Computed values

At the DFT (r2SCAN) level, tetragonal Pd$_4$Cu$_3$In in P4/mmm shows a ρ$_{calc}$ of 10.69 g/cm³, a ΔE vs. competing phases of 3 meV/atom, an E$_{coh}$ per atom of 4.11 eV atom⁻¹ and an electronic density of states at the Fermi level N(E$_F$) of 0.25 per eV per atom.